Simulation summary

Calculations on neutral antisite As on the S sublattice in Cu3AsS4 (space group No. 215) (32-site supercell) with BEEF-vdW yield a D(E) averaged from about 0.4 eV below to about 0.4 eV above EF of 0.417 states/eV per atom.
With r2SCAN, we obtain for Mn substituting for Cu in PtAgCuAl3 (space group Pmm2) (1 in 4) a D(E) averaged from about 0.4 eV below to about 0.4 eV above EF of 0.411 states/eV per atom, a spin polarisation near the Fermi level of -8.31 %, a cell spin magnetic moment of 3.204 μB and a maximum site-projected spin moment of 3.614 μB.
With HSE06, we obtain for TiMo (space group Pmmn) a D(E) averaged from about 0.4 eV below to about 0.4 eV above EF of 0.819 states/eV per atom.
With r2SCAN, we obtain for Mo7Ni (space group No. 229) a D(E) averaged from about 0.4 eV below to about 0.4 eV above EF of 0.840 states/eV per atom.
With vdW-DF-cx, we obtain for P substituting for S (next to 2 Hf and 1 V) in Hf2ZrVS8 (space group P2/m) (1 in 16) a D(E) averaged from about 0.4 eV below to about 0.4 eV above EF of 0.211 states/eV per atom, a spin polarisation near the Fermi level of 61.11 %, a cell spin magnetic moment of 1.004 μB and a maximum site-projected spin moment of 1.101 μB.
With mBEEF, we obtain for Ag substituting for Pt in Hf6PtGe2 (space group P31m) (1 in 6) a D(E) averaged from about 0.4 eV below to about 0.4 eV above EF of 0.861 states/eV per atom.
Calculations on a neutral Sc-site vacancy in ScTi3As2 (space group No. 107) (30-site supercell) with OFR2 yield a D(E) averaged from about 0.4 eV below to about 0.4 eV above EF of 0.951 states/eV per atom.
With r2SCAN, we obtain for a neutral vanadium-site vacancy in CaV2Ga4 (space group No. 139) (28-site supercell) (remark: doubtful: the cells may be in different spin or electronic states, so their differences needn't come from the stated change) a D(E) averaged from about 0.4 eV below to about 0.4 eV above EF of 0.331 states/eV per atom, a spin polarisation near the Fermi level of -3.28 %, a cell spin magnetic moment of 3.793 μB and a maximum site-projected spin moment of 2.288 μB.
Calculations on ScTiSi (space group P4/nmm) with r2SCAN yield a D(E) averaged from about 0.4 eV below to about 0.4 eV above EF of 0.811 states/eV per atom.
Calculations on Zn substituting for Ga in FeNiGa2 (space group P4/mmm) (1 in 16) with r2SCAN yield a D(E) averaged from about 0.4 eV below to about 0.4 eV above EF of 0.442 states/eV per atom.
With OFR2, we obtain for Nb substituting for Ta in ordered TaW0.5Mo0.5P2 (space group No. 187) (1 in every 8 substituted) a D(E) averaged from about 0.4 eV below to about 0.4 eV above EF of 0.428 states/eV per atom.
With HSE06, we obtain for neutral antisite La on the Au sublattice in LaAuGa2 (space group No. 166) (32-site supercell) a D(E) averaged from about 0.4 eV below to about 0.4 eV above EF of 0.364 states/eV per atom.
Calculations on a neutral Ta vacancy in TaCu3Zn2 (space group P4/mmm) (24-atom cell) with r2SCAN+SOC yield a D(E) averaged from about 0.4 eV below to about 0.4 eV above EF of 0.430 states/eV per atom.
Calculations on Ga substituting for Al (next to 6 Al, 4 Fe and 4 Ni) in Fe2NiAl3 (space group P4/mmm) (1 in 12) with r2SCAN yield a D(E) averaged from about 0.4 eV below to about 0.4 eV above EF of 0.667 states/eV per atom, a spin polarisation near the Fermi level of -53.87 %, a cell spin magnetic moment of 3.796 μB and a maximum site-projected spin moment of 0.615 μB.
With PBEsol, we obtain for Ta substituting for Sc in Heusler ScPd2Sn (space group Fm-3m) (1 in 8) a D(E) averaged from about 0.4 eV below to about 0.4 eV above EF of 0.461 states/eV per atom.
Calculations on Fr2CoF6 (space group No. 225) with PBEsol yield a D(E) averaged from about 0.4 eV below to about 0.4 eV above EF of 0.483 states/eV per atom, a spin polarisation near the Fermi level of -90.92 % and a maximum site-projected spin moment of 0.769 μB.
With PBEsol, we obtain for a neutral Co-site vacancy in Sc4RuCo (space group No. 97) (24-site supercell) a D(E) averaged from about 0.4 eV below to about 0.4 eV above EF of 1.098 states/eV per atom.
With BEEF-vdW, we obtain for a neutral Al vacancy (site 1 of 3) in Mn4FeAl5 (space group P4/mmm) (40-atom cell) a D(E) averaged from about 0.4 eV below to about 0.4 eV above EF of 0.815 states/eV per atom, a spin polarisation near the Fermi level of -39.07 % and a maximum site-projected spin moment of 2.518 μB.
Calculations on TiCr2 (space group Fd-3m) with BLYP yield a D(E) averaged from about 0.4 eV below to about 0.4 eV above EF of 0.745 states/eV per atom.
With PBEsol, we obtain for Ir2CoNiAl4 (space group P4/mmm) a D(E) averaged from about 0.4 eV below to about 0.4 eV above EF of 0.413 states/eV per atom, a spin polarisation near the Fermi level of 4.26 % and a maximum site-projected spin moment of 0.260 μB.
Calculations on IrCo6Ni (space group No. 187) with optB88-vdW yield a D(E) averaged from about 0.4 eV below to about 0.4 eV above EF of 1.154 states/eV per atom, a spin polarisation near the Fermi level of -27.21 % and a maximum site-projected spin moment of 1.589 μB.
With r2SCAN, we obtain for Pd substituting for Y in YB6 (space group Pm-3m) (1 in 4) (remark: doubtful) a D(E) averaged from about 0.4 eV below to about 0.4 eV above EF of 0.090 states/eV per atom.
Calculations on a neutral Pd-site vacancy in Co3PdNi3 (space group No. 146) (28-site supercell) with r2SCAN+rVV10 yield a D(E) averaged from about 0.4 eV below to about 0.4 eV above EF of 0.998 states/eV per atom, a spin polarisation near the Fermi level of -73.02 %, a cell spin magnetic moment of 32.41 μB and a maximum site-projected spin moment of 2.059 μB.
With HSE06, we obtain for W substituting for Ta in Ta2Pd9Zn (space group P4/mmm) (1 in 8) a D(E) averaged from about 0.4 eV below to about 0.4 eV above EF of 0.373 states/eV per atom.